Calculated properties

When Zr₄Al₃ in P6/mmm (r2SCAN structure) is calculated with r2SCAN + SOC, the resistivity–mean free path product for transport along a, constant-λ approximation is 21.9 ×10⁻¹⁶ Ω m², the product of bulk resistivity and electron mean free path for current along c, with constant mean free path is 12.2 ×10⁻¹⁶ Ω m² and the ρ×λ figure of merit (constant mean free path, from the isotropic average of the conductivity tensor) is 17.3 ×10⁻¹⁶ Ω m².